- amorphous Ga2O3, O atom (bonded to 3 Ga; 3.32 Å from the defect) at an O vacancy (charge +2; the missing O was bonded to 3 Ga; nearest metals Ga at 2.4 Å, Ga at 2.5 Å, Ga at 2.7 Å, Ga at 3.1 Å and Ga at 3.7 Å): r2SCAN (remark: not checked against measurements; a learned potential made the glass; includes a lasting rearrangement of the glass; without the cell's charged background, about 0.2 eV higher per unit of positive charge; with the core hole its sign may differ) initial-state ΔBE(O 1s) vs. the O mean in the defect-free film -0.36 eV, initial-state O 1s core-level binding energy shift relative to the same atom in the defect-free structure -0.15 eV
- the aqueous conversion of [Hg(SO4)2(H2O)4]²⁻ (octahedral, singlet, ligand bound by 2 sulfuryl O) to [Hg(SO4)2(H2O)3]²⁻ (square pyramidal, singlet, ligand bound by 2 sulfuryl O), balanced by liquid water; ligand, in any protonation state: sulfate: LC-ωPBE-D3(BJ)/SMD//B3LYP-D4 with no outer waters (remark: not checked against measurements) ΔG° at 25 °C -14.2 kJ/mol
- gaseous 1,3,5-C6H3F3, name: 1,3,5-trifluorobenzene: G0W0@ωB97X-D3(BJ)//ωB97X-D3(BJ) ionisation energy of occupied level 1, counted from the highest, degenerate levels grouped 9.8 eV, ionisation energy of occupied level 2, counted from the highest, degenerate levels grouped 12.9 eV, ionisation energy of occupied level 3, counted from the highest, degenerate levels grouped 13.9 eV, ionisation energy of occupied level 4, counted from the highest, degenerate levels grouped 14.2 eV, ionisation energy of occupied level 5, counted from the highest, degenerate levels grouped 15.9 eV, ionisation energy of occupied level 6, counted from the highest, degenerate levels grouped 16.7 eV
- short-circuited Mo(110)/Pca2_1-Hf0.5Zr0.5O2(001)/Mo(110) heterostructure, 8 cation planes thick, ordered alloy, bcc Mo strained to fit the film, abrupt single-domain model, polarization relative to cubic fluorite, Pt replacing the metal in the top electrode's first plane, P pointing away from the top interface: r2SCAN+rVV10 (remark: not checked against measurements) average out-of-plane polar displacement of cations relative to anions in the bulk 0.29 angstrom
- Cu [Fm-3m, cubic], pair of substitutional Rh and F atoms on the Cu sublattice, 108-site cell, d = 4.02 Å (sites 3.57 Å apart), no host neighbours in common: r2SCAN (remark: this method missed its lab check on indium's pairs in Cu and Ag) binding energy E_b (positive values indicate an attractive interaction) 0.021 eV
- bare Co(0001), surface Co atom (bonded to H and 9 Co; level with the adsorbate-free surface's top heavy atom; one of 2 alike) beside the adsorbed product of the step AlHMe2 → AlMe2* + H*, coverage 1.19 per nm²: r2SCAN+rVV10 (remark: the product may have lower forms) bond distance R(Co–H) 1.79 angstrom, shortest Co–Co bond length 2.41 angstrom, longest Co-Co bond distance 2.48 angstrom
- the gas-phase protolysis Ta(CH3)Cl2I2 + HI → TaCl2I3 + CH4: CCSD(T)//ωB97X-D3(BJ) (remark: the same calculation in ωB97M-V missed its lab check on activation energies; its basis overbinds saddles with such heavy atoms, so the barrier is probably too low) activation enthalpy at 298 K relative to the separated reactants on the singlet surface 24.5 kJ/mol
- ordered Hf0.5Zr0.5O2 [Pc, monoclinic], Y–vacancy complex (Y(Hf)–V(O)), polar orthorhombic phase, Hf and Zr in alternate (001) planes, charge 0, spin 1/2, on the O site with 2 Hf and 1 Zr at a mean 2.11 Å, about C1 symmetry, nucleus: O with 2 Hf at 2.08 to 2.34 Å and 2 Zr at 2.17 to 2.22 Å, 2.22 Å from the atom with the most spin: HSE06 ¹⁷O A-tensor eigenvalue of smallest magnitude -8.56 MHz, ¹⁷O HFC principal value A_ii (second largest in magnitude) -8.72 MHz, principal component of A(¹⁷O) with the largest absolute value -21.9 MHz, core spin-polarisation contribution to A_iso(¹⁷O) 2.84 MHz
- aqueous equilibrium [CeF(H2O)7]³⁺ + F⁻ ⇌ [CeF2(H2O)7]²⁺: LC-ωPBE-D3(BJ)/SMD//B3LYP-D4 with no outer waters (remark: the same calculation in ωB97M-V/SMD missed its lab check; the method's mean absolute error on like measurements is 10.4 log units) decadic logarithm of the complexation constant at 25 °C 21.8
- free-standing HfO2 slab (parent phase: polar orthorhombic Pca21, orientation: (101), cation layers: 8), polar axis along c, each face with 1 extra O in peroxide form per 36 Å² surface cell: one-shot HSE06 on r2SCAN+rVV10 orbitals and geometries (remark: not checked against measurements; the bare film is only metastable; it may have no barrier to the lower form; only metastable) ionisation energy change ΔIE from the bare film (bulk band-edge reference, two-face average) 0.84 eV
- OsAl [Pm-3m], Ar trapped at a vacancy of Os, Ar next to 8 Al and 6 Os: RPBE on rescaled r2SCAN geometries (remark: not checked against measurements; the small cell strains the interstitial, raising its energy) E_b of interstitial Ar to the vacancy (no ZPE, E_b > 0 for attraction) 6.26 eV, zero-point-corrected vacancy binding energy E_bind of interstitial Ar (ZPE from r2SCAN, positive when binding is favorable) 6.28 eV
- amorphous mixed oxide of indium, gallium and zinc in the atomic proportions 2:3:1, In atom (neighbours O at 2.04, 2.09, 2.09 and 2.20 Å; H at 2.08 Å; nearest metal In at 3.16 Å; 2.08 Å from the defect) at an O vacancy holding one H (charge 0; as H on metal; the missing O was bonded to 3 In; nearest metals In at 2.0 Å, In at 2.1 Å, Ga at 2.4 Å, In at 2.6 Å and Ga at 3.1 Å): r2SCAN (remark: not checked against measurements; a learned potential made the glass; it may ionize in a larger cell; this method's Ga and In couplings were 30 to 70% too small in two measured radicals; the isotropic part lacks core polarization; this form is never the stable one in HSE06) a_iso(¹¹⁵In) 87.2 MHz, smallest-magnitude principal value of the ¹¹⁵In hyperfine tensor 82.8 MHz, A_mid(¹¹⁵In) (hyperfine principal value of intermediate magnitude) 83.9 MHz, principal hyperfine parameter A_ii of ¹¹⁵In (largest in magnitude) 94.9 MHz